First-principles data

Within HSE06+D3, bismuth orthoborate (P2$_{1}$/c, no. 14) is found to have a magnetic moment per atom of 0.00 μB/atom. Within r²SCAN+rVV10, the (101) surface of Ag3BiTe4 (I-42m) (remark: perhaps lowered by a distortion) is found to have a surface energy σ of 0.29 J/m2. P2 Sr1 Zr1 (R$\bar{3}$m, no. 166) was studied in r2SCAN meta-GGA, where its magnetic moment per atom equals 0.00 μB/atom. Within r²SCAN+rVV10, Au1 Bi1 In1 (R$\bar{3}$m, no. 166) is found to have an elongation of the crystal's equilibrium form of 1.04, a flatness of the crystal's equilibrium form of 1.71, a Wulff area ratio A$_{hkl}$/A$_{total}$ for the dominant form of 39 %, an average surface energy γ$_{avg}$ of the Wulff particle of 0.614 J/m2, an E$_{form}$ (5 nm NP) of -0.004 eV atom⁻¹ and a Wulff crystal sphericity of 0.88. Within r2SCAN meta-GGA, a dilute Os solute in Mo4N3 (Imm2) is found to have a ΔH$_{sol}$(Os) of 1.62 eV, a dissolution energy of osmium at saturation of 1.69 eV and a relaxation volume of the Os solute of -0.1 Å^3. Within r²SCAN+rVV10, the (210) surface of MgGa2GeN4 (Pmn21) is found to have a semilocal IP of 5.97 eV and a semilocal electron affinity χ = E$_{vac}$ − E$_{C}$ of 3.19 eV. the ditantalum pentoxide (110) surface (Pmmn, no. 59) was studied in r2SCAN meta-GGA, where its ionization potential (IP) equals 6.80 eV. Ca(SH)I (P63mc) was studied in r²SCAN+rVV10, where its magnetic moment per atom equals 0.00 μB/atom.